Relaxed structures from a DFT study of the asymmetric 22.6° grain boundary (13 -11 3)/(7 13 -9) (Σ13) in fcc Cu

They can include metastable forms and reference structures, such as a clean host or a free molecule. Learned potentials proposed many of the starting structures, and made any amorphous part.

A form of the boundary (Cu155), relaxed in r2SCAN:
155
Lattice="6.6894 0 0.0063 -1.4335 8.2622 -0.0056 2.0765 3.1222 32.4728" pbc="T T T"
Cu 5.247 5.161 0.117
Cu 3.807 7.225 0.318
Cu 3.826 1.044 0.508
Cu 2.402 3.128 0.722
Cu 0.955 5.21 0.931
Cu -0.485 7.281 1.163
Cu 6.206 1.076 1.294
Cu 4.787 3.137 1.552
Cu 3.342 5.205 1.783
Cu 1.897 7.297 1.982
Cu 1.926 1.125 2.164
Cu 0.504 3.215 2.353
Cu 5.726 5.264 2.587
Cu 4.259 7.299 2.794
Cu 4.276 1.1 3
Cu 2.901 3.193 3.244
Cu 1.464 5.319 3.42
Cu -0.007 7.396 3.638
Cu 6.675 1.194 3.68
Cu 5.276 3.239 4.011
Cu 3.805 5.281 4.343
Cu 2.307 7.325 4.561
Cu 2.369 1.167 4.72
Cu 1.041 3.4 4.823
Cu -0.438 5.413 5.002
Cu 4.734 7.498 5.191
Cu 4.704 1.223 5.431
Cu 3.347 3.253 5.832
Cu 0.355 1.484 5.984
Cu 1.934 5.312 6.194
Cu 5.752 3.546 6.371
Cu 0.276 7.236 6.384
Cu 4.447 5.688 6.761
Cu 2.654 7.602 7.019
Cu 2.26 1.105 7.404
Cu 4.974 8.191 7.549
Cu 4.566 1.761 7.787
Cu 2.507 3.451 8.122
Cu 0.242 2.478 8.152
Cu 0.52 4.989 8.281
Cu 4.874 4.078 8.525
Cu 2.926 5.772 8.713
Cu 1.015 7.377 8.995
Cu 5.362 6.442 9.061
Cu 3.415 8.129 9.432
Cu 5.877 8.91 9.689
Cu 2.971 1.53 9.777
Cu 5.378 2.254 10.11
Cu 1.088 3.138 10.277
Cu 3.431 3.916 10.474
Cu 5.864 4.671 10.683
Cu 1.509 5.54 10.753
Cu 3.907 6.289 11.062
Cu 6.32 7.088 11.272
Cu 1.977 7.915 11.433
Cu 4.394 8.678 11.709
Cu 1.535 1.258 11.907
Cu 3.91 2.046 12.106
Cu 6.319 2.836 12.339
Cu 2.01 3.676 12.524
Cu 4.408 4.449 12.73
Cu 6.799 5.254 12.922
Cu 2.479 6.066 13.1
Cu 4.878 6.844 13.342
Cu 0.572 7.662 13.542
Cu 2.955 8.456 13.743
Cu 5.351 9.251 13.973
Cu 2.484 1.808 14.173
Cu 4.875 2.597 14.383
Cu 7.266 3.404 14.593
Cu 2.969 4.214 14.788
Cu 5.358 5.002 15.002
Cu 1.055 5.813 15.193
Cu 3.44 6.608 15.398
Cu 5.83 7.404 15.619
Cu 1.531 8.217 15.815
Cu 3.918 9.007 16.027
Cu -0.38 9.815 16.231
Cu 3.445 2.36 16.445
Cu 5.832 3.151 16.658
Cu 1.533 3.964 16.854
Cu 3.923 4.76 17.074
Cu 6.308 5.555 17.279
Cu 2.004 6.366 17.47
Cu 4.394 7.154 17.684
Cu 0.097 7.963 17.88
Cu 2.488 8.771 18.09
Cu 4.879 9.559 18.3
Cu 2.011 2.116 18.499
Cu 4.408 2.912 18.729
Cu 6.791 3.705 18.931
Cu 2.485 4.523 19.131
Cu 4.884 5.302 19.372
Cu 0.564 6.114 19.551
Cu 2.955 6.919 19.743
Cu 5.353 7.692 19.949
Cu 1.044 8.531 20.134
Cu 3.453 9.321 20.367
Cu 5.827 10.11 20.566
Cu 2.969 2.689 20.763
Cu 5.386 3.452 21.04
Cu 1.043 4.28 21.201
Cu 3.456 5.079 21.41
Cu 5.854 5.827 21.719
Cu 1.498 6.697 21.79
Cu 3.932 7.451 21.998
Cu 6.275 8.23 22.195
Cu 1.985 9.113 22.362
Cu 4.392 9.838 22.696
Cu 1.486 2.458 22.783
Cu 3.947 3.238 23.041
Cu 2.001 4.925 23.411
Cu 6.348 3.991 23.477
Cu 4.437 5.596 23.759
Cu 2.489 7.29 23.948
Cu 6.843 6.379 24.192
Cu 0.431 8.89 24.314
Cu 4.856 7.917 24.351
Cu 2.797 9.607 24.686
Cu 2.389 3.177 24.924
Cu 5.103 10.263 25.069
Cu 4.709 3.766 25.453
Cu 2.915 5.68 25.711
Cu 7.087 4.132 26.088
Cu 1.611 7.821 26.102
Cu 5.429 6.056 26.279
Cu 7.008 9.883 26.489
Cu 4.016 8.114 26.641
Cu 2.658 10.145 27.042
Cu 2.629 3.87 27.281
Cu 7.801 5.955 27.47
Cu 6.322 7.968 27.65
Cu 4.993 10.2 27.752
Cu 5.056 4.042 27.911
Cu 3.558 6.086 28.13
Cu 2.087 8.129 28.462
Cu 7.37 3.972 28.834
Cu 0.688 10.174 28.793
Cu 5.899 6.049 29.053
Cu 4.462 8.175 29.229
Cu 3.087 10.267 29.473
Cu 3.104 4.069 29.679
Cu 1.637 6.104 29.886
Cu 6.859 8.153 30.119
Cu 5.437 10.243 30.308
Cu 5.466 4.07 30.49
Cu 4.021 6.163 30.69
Cu 2.576 8.231 30.92
Cu 1.157 10.292 31.179
Cu 7.848 4.087 31.31
Cu 6.408 6.157 31.541
Cu 4.961 8.239 31.75
Cu 3.537 10.324 31.965
Cu 3.556 4.142 32.154
Cu 2.115 6.207 32.355

A form of the boundary (Cu145), relaxed in r2SCAN:
145
Lattice="6.6894 0 0.0022 -1.4335 8.2622 -0.004 -3.1807 3.3695 30.4002" pbc="T T T"
Cu 5.248 5.161 0.117
Cu 3.807 7.225 0.318
Cu 3.825 1.044 0.508
Cu 2.401 3.129 0.723
Cu 0.955 5.211 0.931
Cu -0.486 7.281 1.162
Cu 6.205 1.076 1.294
Cu 4.785 3.137 1.552
Cu 3.341 5.204 1.782
Cu 1.897 7.298 1.982
Cu 1.926 1.125 2.164
Cu 0.503 3.216 2.352
Cu -0.965 5.264 2.586
Cu 4.257 7.299 2.794
Cu 4.274 1.1 3.001
Cu 2.899 3.193 3.244
Cu 1.462 5.32 3.419
Cu -0.008 7.397 3.638
Cu -0.016 1.194 3.679
Cu 5.274 3.239 4.01
Cu 3.802 5.281 4.341
Cu 2.303 7.325 4.562
Cu 2.368 1.167 4.722
Cu 1.038 3.401 4.821
Cu -0.441 5.415 5
Cu 4.733 7.5 5.19
Cu 4.703 1.223 5.432
Cu 3.342 3.253 5.832
Cu 0.353 1.488 5.982
Cu 1.93 5.312 6.192
Cu -0.943 3.549 6.369
Cu 0.26 7.221 6.409
Cu 4.441 5.692 6.759
Cu 2.641 7.604 7.019
Cu 2.246 1.101 7.411
Cu -1.733 8.2 7.547
Cu 4.552 1.764 7.786
Cu 2.496 3.452 8.12
Cu 0.231 2.48 8.151
Cu 0.51 4.993 8.276
Cu 4.863 4.081 8.522
Cu 2.918 5.773 8.712
Cu 1.007 7.377 9.002
Cu -1.336 6.447 9.056
Cu 3.404 8.132 9.432
Cu -0.822 8.912 9.687
Cu 2.962 1.532 9.78
Cu 5.369 2.257 10.108
Cu 1.079 3.14 10.275
Cu 3.422 3.918 10.474
Cu -0.834 4.674 10.68
Cu 1.5 5.541 10.755
Cu 3.897 6.291 11.06
Cu -0.38 7.089 11.271
Cu 1.967 7.917 11.433
Cu -2.305 8.68 11.707
Cu 0.092 9.521 11.905
Cu 3.902 2.049 12.105
Cu -0.38 2.839 12.336
Cu 1.999 3.678 12.522
Cu 4.398 4.452 12.729
Cu 0.099 5.255 12.924
Cu 2.468 6.069 13.101
Cu -1.824 6.846 13.341
Cu 0.56 7.662 13.542
Cu 2.945 8.46 13.741
Cu -1.348 9.252 13.97
Cu 2.474 1.81 14.169
Cu 4.867 2.603 14.381
Cu 0.568 3.404 14.594
Cu 2.957 4.219 14.783
Cu -1.34 5.005 15.007
Cu 1.043 5.809 15.201
Cu 3.425 6.614 15.396
Cu -0.872 7.4 15.619
Cu 1.517 8.215 15.809
Cu -2.782 9.015 16.021
Cu -0.389 9.808 16.234
Cu 3.433 2.367 16.432
Cu -0.86 3.158 16.662
Cu 1.525 3.957 16.86
Cu 3.909 4.773 17.062
Cu -0.382 5.55 17.302
Cu 1.986 6.364 17.478
Cu -2.313 7.166 17.674
Cu 0.086 7.941 17.881
Cu 2.465 8.78 18.066
Cu -1.817 9.569 18.297
Cu 1.993 2.098 18.498
Cu 4.39 2.938 18.696
Cu 0.118 3.702 18.969
Cu 2.465 4.53 19.132
Cu -1.812 5.328 19.343
Cu 0.585 6.077 19.648
Cu 2.919 6.944 19.723
Cu -1.337 7.7 19.929
Cu 1.007 8.478 20.127
Cu -3.284 9.362 20.294
Cu -0.877 10.086 20.623
Cu 2.907 2.707 20.715
Cu -1.319 3.487 20.971
Cu 3.422 5.171 21.346
Cu 1.078 4.241 21.401
Cu -0.832 5.846 21.691
Cu -2.778 7.538 21.88
Cu 1.575 6.625 22.127
Cu -0.411 8.167 22.283
Cu 1.855 9.138 22.251
Cu -2.467 9.854 22.616
Cu 3.818 3.419 22.856
Cu -0.161 10.517 22.992
Cu -0.556 4.015 23.383
Cu -2.356 5.927 23.644
Cu 1.826 4.398 23.993
Cu 3.028 8.07 24.033
Cu 0.155 6.307 24.211
Cu 1.732 10.131 24.42
Cu -1.257 8.365 24.571
Cu -2.618 10.395 24.971
Cu -2.647 4.119 25.213
Cu 2.526 6.204 25.402
Cu 1.047 8.217 25.582
Cu -0.283 10.452 25.681
Cu -0.218 4.293 25.841
Cu -1.717 6.337 26.061
Cu -3.189 8.38 26.393
Cu 2.101 10.424 26.724
Cu 2.093 4.222 26.765
Cu 0.623 6.299 26.984
Cu -0.814 8.426 27.159
Cu -2.189 10.519 27.402
Cu -2.172 4.32 27.609
Cu 3.05 6.355 27.817
Cu 1.582 8.403 28.051
Cu 0.16 10.493 28.238
Cu 0.189 4.321 28.42
Cu -1.256 6.414 28.62
Cu -2.7 8.482 28.85
Cu -4.12 10.543 29.109
Cu 2.571 4.338 29.241
Cu 1.13 6.408 29.472
Cu -0.316 8.49 29.68
Cu -1.74 10.575 29.895
Cu -1.722 4.394 30.085
Cu -3.162 6.458 30.286

A form of the boundary (Cu143), relaxed in r2SCAN:
143
Lattice="6.6894 0 0.0049 -1.4335 8.2622 -0.0046 -1.0505 -4.073 30.0282" pbc="T T T"
Cu 5.258 5.166 0.1
Cu 3.824 7.232 0.314
Cu 3.812 1.04 0.517
Cu 2.384 3.12 0.721
Cu 0.971 5.204 0.946
Cu -0.471 7.283 1.127
Cu 6.204 1.086 1.348
Cu 4.761 3.144 1.514
Cu 3.349 5.206 1.77
Cu 1.916 7.28 1.987
Cu 1.906 1.109 2.181
Cu 0.49 3.2 2.374
Cu -0.937 5.288 2.558
Cu 4.292 7.333 2.785
Cu 4.267 1.108 3.002
Cu 2.837 3.167 3.229
Cu 1.466 5.264 3.458
Cu 0.027 7.396 3.616
Cu 0.006 1.216 3.817
Cu 5.245 3.267 3.897
Cu 3.835 5.305 4.235
Cu 2.356 7.352 4.545
Cu 2.314 1.127 4.772
Cu 0.934 3.241 4.95
Cu -0.407 5.478 5.011
Cu 4.801 7.514 5.184
Cu 4.771 1.312 5.395
Cu 3.269 3.274 5.669
Cu 1.904 5.337 6.057
Cu 5.597 3.594 6.197
Cu 0.413 7.347 6.427
Cu 4.309 5.671 6.594
Cu 4.332 -0.492 6.95
Cu 0.017 0.726 7.019
Cu 2.452 1.386 7.239
Cu 4.749 2.055 7.73
Cu 0.62 3.021 7.725
Cu 2.92 3.818 7.997
Cu 0.912 5.429 8.313
Cu 5.31 4.487 8.39
Cu -1.026 6.975 8.589
Cu 3.28 6.121 8.71
Cu 2.801 -0.481 8.918
Cu 5.236 0.246 9.231
Cu 0.922 1.11 9.343
Cu 3.279 1.901 9.656
Cu -0.953 2.66 9.909
Cu 1.4 3.546 10.032
Cu 3.793 4.286 10.33
Cu -0.486 5.148 10.499
Cu 1.861 5.931 10.68
Cu 4.292 6.703 10.878
Cu 1.393 -0.724 11.009
Cu 3.784 0.048 11.262
Cu -0.502 0.839 11.497
Cu 1.857 1.666 11.683
Cu 4.261 2.441 11.932
Cu -0.033 3.269 12.135
Cu 2.342 4.065 12.341
Cu 4.747 4.86 12.558
Cu 0.442 5.681 12.749
Cu 2.837 6.467 12.94
Cu -0.024 -0.994 13.14
Cu 2.354 -0.186 13.328
Cu 4.746 0.603 13.556
Cu 0.442 1.414 13.771
Cu 2.824 2.21 13.977
Cu 5.217 3.012 14.197
Cu 0.915 3.819 14.411
Cu 3.302 4.614 14.615
Cu -0.995 5.42 14.82
Cu 1.397 6.219 15.009
Cu 5.222 -1.243 15.208
Cu 0.925 -0.437 15.412
Cu 3.312 0.358 15.616
Cu -0.99 1.165 15.831
Cu 1.403 1.966 16.05
Cu 3.786 2.763 16.256
Cu -0.518 3.574 16.472
Cu 1.873 4.363 16.699
Cu 4.251 5.171 16.887
Cu 1.39 -2.291 17.088
Cu 3.785 -1.505 17.279
Cu -0.52 -0.684 17.469
Cu 1.885 0.112 17.686
Cu 4.26 0.907 17.893
Cu -0.034 1.736 18.095
Cu 2.371 2.51 18.344
Cu 4.729 3.338 18.53
Cu 0.443 4.128 18.765
Cu 2.834 4.9 19.018
Cu -0.065 -2.526 19.149
Cu 2.367 -1.754 19.347
Cu 4.713 -0.971 19.528
Cu 0.434 -0.109 19.697
Cu 2.827 0.63 19.995
Cu 5.18 1.517 20.118
Cu 0.948 2.276 20.372
Cu 3.305 3.066 20.684
Cu -1.009 3.931 20.796
Cu 1.426 4.657 21.11
Cu 0.947 -1.945 21.317
Cu 5.254 -2.799 21.438
Cu -1.083 -0.31 21.637
Cu 3.316 -1.252 21.714
Cu 1.307 0.359 22.03
Cu 3.607 1.155 22.303
Cu -0.521 2.121 22.297
Cu 1.775 2.791 22.788
Cu 4.21 3.45 23.009
Cu -0.105 4.668 23.077
Cu -0.082 -1.494 23.433
Cu 3.814 -3.17 23.6
Cu -1.369 0.582 23.83
Cu 2.323 -1.16 23.971
Cu 0.959 0.903 24.358
Cu -0.543 2.864 24.632
Cu -0.574 -3.337 24.843
Cu 4.634 -1.302 25.016
Cu 3.293 0.935 25.077
Cu 1.913 3.049 25.255
Cu 1.872 -3.175 25.482
Cu 0.393 -1.129 25.793
Cu -1.018 0.909 26.131
Cu 4.221 2.961 26.21
Cu 4.201 -3.22 26.412
Cu 2.762 -1.088 26.569
Cu 1.39 1.009 26.798
Cu -0.039 3.068 27.025
Cu -0.065 -3.157 27.243
Cu 5.165 -1.111 27.469
Cu 3.737 0.976 27.653
Cu 2.321 3.067 27.846
Cu 2.312 -3.103 28.04
Cu 0.878 -1.029 28.257
Cu -0.533 1.032 28.513
Cu -1.977 3.09 28.679
Cu 4.698 -3.107 28.9
Cu 3.257 -1.028 29.081
Cu 1.843 1.056 29.306
Cu 0.415 3.136 29.51
Cu 0.403 -3.056 29.713
Cu -1.031 -0.989 29.928
